DFT-r2SCAN predicts that URu2Zn (P4/mmm) has an atomic volume of 15.7 Å³ per atom.

r²SCAN with spin–orbit coupling gives CdIn6Cl8 (R-3) an energy separation of the spin-split valence bands of 0.00 meV, an α (VB spin splitting) of 0.00 eV Å, a conduction-electron spin splitting of 0.00 meV and a linear spin-splitting coefficient of the conduction band of 0.00 eV Å.